AgScSe2 in P-3m1, temperature: 300, carriers: holes, doping: 19 by DFT-r2SCAN → effective polar optical phonon energy 25 meV, longitudinal modulus M passed to AMSET 98 GPa
monoclinic Cu3TlS2 in #12 by phonons at Γ and the response to a field (r²SCAN) → effective polar optical phonon energy 11 meV